* gold tin indium selenide AuSnInSe3 (Cmcm, #63): PET-OMat-S (machine-learned potential) volume 26.8 A^3/atom
* MnCo2Ga3 intermetallic (P4/mmm, #123), (110)-oriented surface, film thickness 3.9 Å: r2SCAN DOS within ~0.2 eV of EF 0.529 states/eV per atom, spin polarization near the Fermi level -44.11 %, max. atomic spin moment ms 4.089 Bohr magnetons
* BeO (P42/mnm), Rh substituting for Be, 1 in 16: MS0 net spin magnetic moment per cell 3 Bohr magnetons, max. atomic spin moment ms 2.201 Bohr magnetons
* uranium copper antimonide UCuSb2 (P4/nmm, #129): PBEsol DOS within ~0.4 eV of EF 1.704 states/eV per atom, spin polarization near the Fermi level 78.82 %, max. atomic spin moment ms 2.104 Bohr magnetons
* Cu3Sn intermetallic (I4/mmm, #139), (100)-oriented surface, film thickness 9.6 Å: HSE06 work function Φ 4.52 eV
* Ni5Cu3Au intermetallic (Imm2, #44): MACE-MPA-0 (machine-learned potential) volume 12.0 A^3/atom
* LiNbO3-type zinc metagermanate, Rh substituting for Ge, 12.5% Rh substitution: PBEsol net spin magnetic moment per cell 1 Bohr magnetons, max. atomic spin moment ms 0.484 Bohr magnetons
* PtAg3Zn4 intermetallic (P4/mmm, #123): PET-OMat-S (machine-learned potential) (remark: doubtful: it relaxed to a cell whose proportions differ from the given one's by over 8%) bulk modulus K 99 GPa
* magnesium nickel oxide Mg2NiO4 (Imma, #74), Cu substituting for Ni, 1/4 substitution: r2SCAN length of lattice vector a 5.836 Å, b 5.828 Å, cell length c 8.316 Å, mean dopant–neighbour distance over the 6 closest atoms 1.950 Å, volumetric strain based on volume per atom 0.784 %
* Zr3HfSb2As2 (P3m1, #156), neutral interstitial O, supercell size: 32 atoms, reference: pure elements: HSE06 (remark: doubtful: it includes the strain energy of another functional's geometry) formation energy E_f -1.63 eV
* Sr3V2AsO7 (Cm), middle pair: vdW-DF-cx calculated maximum bandgap in the neighbourhood of the Fermi energy 0.974 eV, calculated highest occupied to lowest unoccupied eigenvalue gap 0.000 eV
* zirconium titanium oxide Zr2TiO6 (P42/mnm, #136), (100)-oriented surface, film thickness 7.1 Å: HSE06 average nearest-neighbor distance ⟨dNN⟩ 1.940 Å, film thickness (nucleus to nucleus) 6.896 Å, shortest interatomic distance 1.810 Å
* CdBaOSe (P63mc, #186): HSE06 calculated maximum bandgap in the neighbourhood of the Fermi energy 2.595 eV, calculated highest occupied to lowest unoccupied eigenvalue gap 2.595 eV
* ordered Ga0.625Al0.375Sb (Cmm2, #35), Si substituting for Sb (next to 3 Al and 1 Ga), 1/16 substitution: SCAN+rVV10 (remark: doubtful: it includes the strain energy of another functional's geometry) ΔE_sub 0.92 eV
* chalcopyrite silver indium selenide (I-42d, #122), Na substituting for In, 1/8 substitution: HSE06 (remark: doubtful: it includes the strain energy of another functional's geometry) ΔE_sub 2.03 eV
* Fe5Al6 intermetallic (C2/m, #12), Cr substituting for Fe (8-fold site), 1/15 substitution: vdW-DF2 ΔE_sub 1.08 eV